Computed values

atomic H adsorbed on Al/Co-terminated CoAl(110) precovered with 3.3 CH2CHCH2 per nm², 0.91 nm² cell
functional: rev-vdW-DF2
minimum bond length from adsorbed-species hydrogen to surface cobalt: 1.70 Å
minimum bond length from adsorbed-species hydrogen to surface aluminum: 2.02 Å